DFT results

Formula	System	Functional	Remark	min. Mo-O bond distance [Å]	Largest bonded Mo–O distance [Å]	d_min(Mo–Mo) [Å]	Length of the longest molybdenum–molybdenum bond [Å]	Distance from surface Mo to the bonded Cl atom of the adsorbate [Å]
0.5 ML O(3-fold hollow)/Mo(110)-(2×1)	surface Mo atom (bonded to 2 O and 10 Mo, and to Cl of the adsorbate; 1.1 Å below the adsorbate-free surface's top heavy atom; one of 2 alike) beside intact adsorbed MoCl5, at a coverage of 0.89/nm²	r2SCAN+rVV10	partly dissociated, with a bond stretched by over 18%; at best metastable, as a reacted form is lower	2.03	2.06	2.62	3.18	2.89